DFT results

* B2 RuAl (Pm-3m): r2SCAN, with independent particles extinction coefficient k of the film at 193 nm 0.81, film n at 193 nm 2.34, thickness for OD 3 at 193 nm 129 nm
* ScZrN2 (R-3m): r2SCAN, with independent particles extinction coefficient k of the film at 193 nm 1.39, film n at 193 nm 2.64, thickness for OD 3 at 193 nm 74 nm
* Co3Te8 (R-3): r2SCAN, with independent particles extinction coefficient k of the film at 193 nm 1.59, film n at 193 nm 1.75
* YHf5N6 (C2/m): r2SCAN, with independent particles extinction coefficient k of the film at 193 nm 1.30, film n at 193 nm 2.47, thickness for OD 3 at 193 nm 80 nm
* Sc4FeAl3 (Im-3m): r2SCAN, with independent particles extinction coefficient k of the film at 193 nm 1.99, film n at 193 nm 1.71
* ScSb3Te6 (R-3m): r2SCAN+rVV10 with the gap of HSE06, with independent particles extinction coefficient k of the film at 193 nm 1.52, film n at 193 nm 1.07
* Sc3Zr5N8 (R-3m): r2SCAN, with independent particles extinction coefficient k of the film at 193 nm 1.38, film n at 193 nm 2.59, thickness for OD 3 at 193 nm 74 nm
* TiW7 (Im-3m): r2SCAN, with independent particles extinction coefficient k of the film at 193 nm 3.57, film n at 193 nm 1.40, thickness for OD 3 at 193 nm 30 nm
* V3MoO6 (R3): r2SCAN+U with the gap of HSE06, with independent particles extinction coefficient k of the film at 193 nm 0.69, film n at 193 nm 2.24
* LaPtIn4 (Cmcm): r2SCAN, with independent particles extinction coefficient k of the film at 193 nm 1.98, film n at 193 nm 0.97, thickness for OD 3 at 193 nm 57 nm
* NpTi2O6 (C2/m): r2SCAN+U with the gap of HSE06, with independent particles extinction coefficient k of the film at 193 nm 0.90, film n at 193 nm 3.19
* CaCuN (P42/mmc): r2SCAN+rVV10 with the gap of HSE06, with independent particles extinction coefficient k of the film at 193 nm 1.55, film n at 193 nm 1.46
* BaGa3Sn (I4mm): r2SCAN+rVV10, with independent particles extinction coefficient k of the film at 193 nm 2.09, film n at 193 nm 0.66
* YIn2Sn (P4/mmm): r2SCAN+rVV10, with independent particles extinction coefficient k of the film at 193 nm 2.28, film n at 193 nm 0.67
* Pd3AgBi (Cm): r2SCAN+rVV10, with independent particles extinction coefficient k of the film at 193 nm 1.61, film n at 193 nm 1.40, thickness for OD 3 at 193 nm 68 nm
* ordered HgSe0.5S0.5 (P-4m2): r2SCAN, with independent particles extinction coefficient k of the film at 193 nm 1.23, film n at 193 nm 1.89
* AcVO4 (P21/c): r2SCAN+rVV10 with the gap of HSE06, with independent particles extinction coefficient k of the film at 193 nm 0.79, film n at 193 nm 2.19
* Tb2Rh3Sn5 (Cmc21): r2SCAN, with independent particles extinction coefficient k of the film at 193 nm 2.33, film n at 193 nm 1.51
* orthorhombic LiVO(PO4): r2SCAN+U with the gap of HSE06, with independent particles extinction coefficient k of the film at 193 nm 0.60, film n at 193 nm 2.29
* Zr3NiH (Cmcm): r2SCAN, with independent particles extinction coefficient k of the film at 193 nm 1.80, film n at 193 nm 1.24
* La3TiO (Pm-3m): r2SCAN, with independent particles extinction coefficient k of the film at 193 nm 1.23, film n at 193 nm 1.12
* Ni2Pd3 (C2/c): r2SCAN, with independent particles extinction coefficient k of the film at 193 nm 1.61, film n at 193 nm 0.96
* SrPrCoO4 (I4mm): r2SCAN+U with the gap of HSE06, with independent particles extinction coefficient k of the film at 193 nm 0.55, film n at 193 nm 2.48
* Ag3Au5 (Cmmm): r2SCAN, with independent particles extinction coefficient k of the film at 193 nm 1.20, film n at 193 nm 1.37